Calculated properties

amorphous In-Ga-Zn oxide (In:Ga:Zn = 2:1:3), O atom (neighbours Ga at 1.84 Å (which has 4 O), Zn at 2.00 Å (5 O), Zn at 2.05 Å (4 O), Ga at 2.14 Å (5 O)), defect-free, quenched sample 7, 1 eV broadening, energy scale calibrated to ZnO's measured peak
functional: r2SCAN with half a core hole
remark: not checked against measurements; a learned potential made the glass
σ_peak (O K-edge absorption, 1st of 3 peaks): 0.83 Mb
X-ray absorption cross-section σ at the 2nd of 3 O K-edge peaks: 0.71 Mb
O K-edge XANES intensity at the top of peak 3 of 3 (as a cross section): 1.19 Mb

H_i in a-In-Si-O (In:Si = 14:1), site-averaged
functional: HSE06 + transition-state theory with r2SCAN prefactors
remark: a learned potential made the glass; not checked against measurements; in r2SCAN it would probably ionise first at some sites
lg(k/s⁻¹) for the lowest-barrier H jump from metal to metal at 100 °C in charge state -1: 2.2
lg(k/s⁻¹) for the lowest-barrier H jump from metal to metal at 250 °C in charge state -1: 5.3
lg(k/s⁻¹) for the lowest-barrier H jump from metal to metal at 400 °C in charge state -1: 7.1

C_O-H complex near the a-Al2O3/a-InGaZnO4 interface, 0.1 Å from interface 2 on the amorphous InGaZnO4 side
functional: r2SCAN
remark: one site in one model; one charge is only metastable; the glass itself may hold the carrier; the passivant doesn't stay bonded at the defect; includes a wider rearrangement of the stack; an unsure charge correction; its depth differs with its charge; the same calculation in HSE06 missed its lab check
thermodynamic charge-state transition energy (+5/+4) measured from the valence band top of amorphous InGaZnO4: 2.36 eV

amorphous Ga-Zn oxide (Ga:Zn = 1:1), O vacancy holding one H (charge 0; as H on metal; the missing O was bonded to 1 Ga and 2 Zn; nearest metals Zn at 1.6 Å, Ga at 1.9 Å, Zn at 1.9 Å, Ga at 3.3 Å and Ga at 3.4 Å)
functional: HSE06
remark: not checked against measurements; a learned potential made the glass
relative energy referenced to the average of the two adjacent charge states (if positive, not stable at any Fermi level): 0.65 eV

Al0.75Sc0.25N in the sodium chloride structure with Be occupying 2.08% of the cation positions and O occupying 2.08% of the anion positions, no applied stress, one SQS realization with cell contents Al35Sc12BeN47O
functional: PBEsol
remark: the same calculation in r2SCAN+rVV10 missed its lab check
ΔE relative to wurtzite: 83.4 meV per formula unit

acetylacetone (enol) adsorbed on bare monoclinic ZrO2(001), molecularly adsorbed at 0.93 per nm²
functional: RPBE-D3//r2SCAN+rVV10
remark: the surface is metastable, as it has a lower form; at best metastable, as a reacted form is lower in r2SCAN+rVV10; a bond of the surface opens
adsorbate binding energy Eb (more negative = stronger binding): -1.78 eV

SiH3CH3 on δ-Ni2Si(100) in the b < a < c setting, Ni-terminated, precovered with Si (13.4 nm⁻²), slab area 1.05 × 10⁻¹⁴ cm² per cell
functional: RPBE//rev-vdW-DF2
remark: the same calculation in rev-vdW-DF2 missed its lab check on clean surfaces
adsorption energy ΔE_ads (exothermic negative): 0.19 eV

dissociation of adsorbed Co(CO)3(NO) into adsorbed Co(CO)3 and NO on mixed Al/Co-terminated CoAl(110) precovered with 14.3 aluminum atoms per nm², slab area 0.91 × 10⁻¹⁴ cm² per cell
functional: harmonic transition-state theory on r2SCAN+rVV10//rev-vdW-DF2
remark: the same calculation in rev-vdW-DF2 missed its lab check on clean surfaces' barriers; the surface itself rearranges; only an estimate, as no saddle converged; the slab's lower magnetic state isn't used; may be too fast, as any rise to the separated fragments isn't counted
log10 of the reactive sticking probability at 300 °C: 0.0

monoclinic (P21/c) ZrO2 with Ce on 6.25% of the cation sites, clamped to the polar phase's (111) plane at +1% biaxial strain, in its own lowest orientation, one quasi-random Zr30Ce2O64 cell
functional: r2SCAN+rVV10
in-plane film stress, averaged over the two in-plane directions (tensile > 0): -4.3 GPa

CCO adsorbed on O-precovered Mo(321) with 18.9 O atoms per nm², slab area 1.11 × 10⁻¹⁴ cm² per cell
functional: rev-vdW-DF2
remark: the surface itself rearranges; the layer rearranges into a lower form than its reference; an adsorbed state may be short-lived; may include a further rebuilding of the surface
nearest-neighbour C_ads–Mo_surf distance: 2.13 Å
C-C bond length of the adsorbed species: 1.33 Å
C–O bond length in the adsorbate: 1.16 Å

Ni3Al [Pm-3m, #221], point defect N_i, most stable position, N coordination: 6 Ni
functional: r2SCAN
remark: run without spin, though r2SCAN would give the crystal moments
minimum N-Ni distance: 1.83 Å
distance between the N atom and the closest Ni site of the perfect lattice: 1.76 Å

gaseous Cu(hfac), name: (hexafluoroacetylacetonato)copper
functional: G0W0@ωB97X-D3(BJ)//ωB97X-D3(BJ)
remark: not checked against measurements
EB of occupied level 1 (numbered from the HOMO, degenerate levels grouped): 9.3 eV
EB of occupied level 2 (numbered from the HOMO, degenerate levels grouped): 9.7 eV
EB of occupied level 3 (numbered from the HOMO, degenerate levels grouped): 10.4 eV
EB of occupied level 4 (numbered from the HOMO, degenerate levels grouped): 10.7 eV
EB of occupied level 5 (numbered from the HOMO, degenerate levels grouped): 10.9 eV
EB of occupied level 6 (numbered from the HOMO, degenerate levels grouped): 12.1 eV